## Bi1 In3 Se6(010) surface (space group P2$_{1}$/m, No. 11), 8.3 Å thick film
HSE12 results
electron affinity (EA): 3.9 eV